First-principles data

Formula  Method  Remark  Result
one Co adatom at the A step of Mg(0001), the step with a square microfacet  transition-state theory on RPBE with r2SCAN+rVV10's prefactor  the same calculation in r2SCAN+rVV10 missed its lab check on barriers; the adatom is metastable, as it's lower once it enters or rearranges the surface  per-path rate constant for interlayer hopping down the step at 25 °C 280000 s⁻¹; per-path rate constant for interlayer hopping down the step at 100 °C 7.3e+06 s⁻¹; per-path rate constant for interlayer hopping down the step at 250 °C 3e+08 s⁻¹; per-path rate constant for interlayer hopping down the step at 400 °C 2.4e+09 s⁻¹
a single Pt adatom at an A step (with a square microfacet) of Ag(111)  transition-state theory on PBEsol with r2SCAN+rVV10's prefactor  the same calculation in r2SCAN+rVV10 missed its lab check on barriers; the adatom is metastable, as it's lower once it enters or rearranges the surface  per-path rate constant for interlayer hopping down the step at 25 °C 2.8e-05 s⁻¹; per-path rate constant for interlayer hopping down the step at 100 °C 0.066 s⁻¹; per-path rate constant for interlayer hopping down the step at 250 °C 450 s⁻¹; per-path rate constant for interlayer hopping down the step at 400 °C 60000 s⁻¹
single Hf adatom at a triangular-microfacet step edge (B step) on the (111) face of Pt  transition-state theory on PBEsol  the same calculation in r2SCAN+rVV10 missed its lab check on barriers; the adatom is metastable, as it's lower once it enters or rearranges the surface  per-path rate constant for interlayer hopping down the step at 25 °C 0.24 s⁻¹; per-path rate constant for interlayer hopping down the step at 100 °C 94 s⁻¹; per-path rate constant for interlayer hopping down the step at 250 °C 83000 s⁻¹; per-path rate constant for interlayer hopping down the step at 400 °C 3.6e+06 s⁻¹
single Zr adatom at a densely packed step edge of Rh(100)  transition-state theory on RPBE with PBEsol's prefactor  the same calculation in r2SCAN+rVV10 missed its lab check on barriers  per-path rate constant for interlayer hopping down the step at 25 °C 1.1e-11 s⁻¹; per-path rate constant for interlayer hopping down the step at 100 °C 5.2e-07 s⁻¹; per-path rate constant for interlayer hopping down the step at 250 °C 0.11 s⁻¹; per-path rate constant for interlayer hopping down the step at 400 °C 99 s⁻¹
single Sn adatom at a densely packed step edge of Au(100)  transition-state theory on PBEsol with r2SCAN+rVV10's prefactor  the same calculation in r2SCAN+rVV10 missed its lab check on barriers  per-path rate constant for interlayer hopping down the step at 25 °C 0.00020 s⁻¹; per-path rate constant for interlayer hopping down the step at 100 °C 0.33 s⁻¹; per-path rate constant for interlayer hopping down the step at 250 °C 1500 s⁻¹; per-path rate constant for interlayer hopping down the step at 400 °C 160000 s⁻¹
single Bi adatom at a triangular-microfacet step edge (B step) on the (0001) face of Ti  transition-state theory on PBEsol  the same calculation in r2SCAN+rVV10 missed its lab check on barriers; the program warned about an electronic state  per-path rate constant for interlayer hopping down the step at 25 °C 0.00017 s⁻¹; per-path rate constant for interlayer hopping down the step at 100 °C 0.24 s⁻¹; per-path rate constant for interlayer hopping down the step at 250 °C 940 s⁻¹; per-path rate constant for interlayer hopping down the step at 400 °C 92000 s⁻¹
single In adatom at a triangular-microfacet step edge (B step) on the (0001) face of Ru  transition-state theory on RPBE with PBEsol's prefactor  the same calculation in r2SCAN+rVV10 missed its lab check on barriers  per-path rate constant for interlayer hopping down the step at 25 °C 5.6e+06 s⁻¹; per-path rate constant for interlayer hopping down the step at 100 °C 6.5e+07 s⁻¹; per-path rate constant for interlayer hopping down the step at 250 °C 1.1e+09 s⁻¹; per-path rate constant for interlayer hopping down the step at 400 °C 5e+09 s⁻¹
single Au adatom at a densely packed step edge of V(110)  transition-state theory on PBEsol  the same calculation in r2SCAN+rVV10 missed its lab check on barriers; a lower route may have been missed  per-path rate constant for interlayer hopping down the step at 25 °C 18 s⁻¹; per-path rate constant for interlayer hopping down the step at 100 °C 2800 s⁻¹; per-path rate constant for interlayer hopping down the step at 250 °C 850000 s⁻¹; per-path rate constant for interlayer hopping down the step at 400 °C 2e+07 s⁻¹
single Cu adatom at a triangular-microfacet step edge (B step) on the (111) face of Ni  transition-state theory on r2SCAN+rVV10 with RPBE's prefactor  this method missed its lab check on barriers  per-path rate constant for interlayer hopping down the step at 25 °C 51 s⁻¹; per-path rate constant for interlayer hopping down the step at 100 °C 6800 s⁻¹; per-path rate constant for interlayer hopping down the step at 250 °C 1.8e+06 s⁻¹; per-path rate constant for interlayer hopping down the step at 400 °C 3.9e+07 s⁻¹
single Zn adatom at an A-type step on Zn(0001)  transition-state theory on r2SCAN+rVV10  this method missed its lab check on barriers; the prefactor is assumed, and may be tenfold off  per-path rate constant for interlayer hopping down the step at 25 °C 1.7e+10 s⁻¹; per-path rate constant for interlayer hopping down the step at 100 °C 3.6e+10 s⁻¹
one Cu adatom at the A step of Hf(0001), the step with a square microfacet  transition-state theory on PBEsol  the same calculation in r2SCAN+rVV10 missed its lab check on barriers  per-path rate constant for interlayer hopping down the step at 25 °C 1.8 s⁻¹; per-path rate constant for interlayer hopping down the step at 100 °C 480 s⁻¹; per-path rate constant for interlayer hopping down the step at 250 °C 290000 s⁻¹; per-path rate constant for interlayer hopping down the step at 400 °C 9.9e+06 s⁻¹
one Pt adatom at the A step of Os(0001), the step with a square microfacet  transition-state theory on RPBE with r2SCAN+rVV10's prefactor  the same calculation in r2SCAN+rVV10 missed its lab check on barriers  per-path rate constant for interlayer hopping down the step at 25 °C 3.7e+06 s⁻¹; per-path rate constant for interlayer hopping down the step at 100 °C 5.1e+07 s⁻¹; per-path rate constant for interlayer hopping down the step at 250 °C 1e+09 s⁻¹; per-path rate constant for interlayer hopping down the step at 400 °C 5.3e+09 s⁻¹
one Au adatom at the A step of Re(0001), the step with a square microfacet  transition-state theory on r2SCAN+rVV10  this method missed its lab check on barriers  per-path rate constant for interlayer hopping down the step at 25 °C 1.2e+09 s⁻¹; per-path rate constant for interlayer hopping down the step at 100 °C 4.7e+09 s⁻¹; per-path rate constant for interlayer hopping down the step at 250 °C 2.3e+10 s⁻¹; per-path rate constant for interlayer hopping down the step at 400 °C 5.6e+10 s⁻¹
a single Sb adatom at an A step (with a square microfacet) of Pd(111)  transition-state theory on r2SCAN+rVV10 with PBEsol's prefactor  this method missed its lab check on barriers; the slab's magnetism may be an artefact  per-path rate constant for interlayer hopping down the step at 25 °C 0.0038 s⁻¹; per-path rate constant for interlayer hopping down the step at 100 °C 3.6 s⁻¹; per-path rate constant for interlayer hopping down the step at 250 °C 8600 s⁻¹; per-path rate constant for interlayer hopping down the step at 400 °C 650000 s⁻¹
single Au adatom at a densely packed step edge of W(110)  transition-state theory on RPBE with r2SCAN+rVV10's prefactor  the same calculation in r2SCAN+rVV10 missed its lab check on barriers; the search for paths was incomplete; a saddle lies slightly off the traced path  per-path rate constant for interlayer hopping down the step at 25 °C 9.1e+08 s⁻¹; per-path rate constant for interlayer hopping down the step at 100 °C 3.7e+09 s⁻¹; per-path rate constant for interlayer hopping down the step at 250 °C 1.8e+10 s⁻¹; per-path rate constant for interlayer hopping down the step at 400 °C 4.4e+10 s⁻¹